First-principles data

compound	symmetry	case	method	result
InHgO (indium mercury oxide)	Cmme, #67	-	PBEsol+D3	density of states N(E) averaged over approximately E<sub>F</sub> ± 0.2 eV 0.344 states/eV per atom
intermetallic LaLiGa	P6<sub>3</sub>/mmc, #194	-	DFT-HSE06	density of states N(E) averaged over approximately E<sub>F</sub> ± 0.2 eV 0.665 states/eV per atom
intermetallic NbTiPt<sub>6</sub>	P4/mmm, #123	with the lattice vectors of NbCrPt<sub>6</sub>	DFT-PBEsol	density of states N(E) averaged over approximately E<sub>F</sub> ± 0.2 eV 1.090 states/eV per atom
Pt<sub>5</sub>CuP (platinum copper phosphide)	P4/mmm, #123	under uniaxial strain of +2.4% in the [100] direction, other dimensions fixed	DFT (LDA)	density of states N(E) averaged over approximately E<sub>F</sub> ± 0.2 eV 0.797 states/eV per atom; energy difference ΔE with respect to the unstrained lattice 8.240 meV per atom; uniaxial normal stress (compression negative) 7.714 GPa